DFT results

tetragonal In₂Cu₂BiSb (P-4m2, No. 115) by r2SCAN meta-GGA → enthalpy of mixing ΔH_mix from the F-43m end members InCuSb and InCuBi -0.602 meV/atom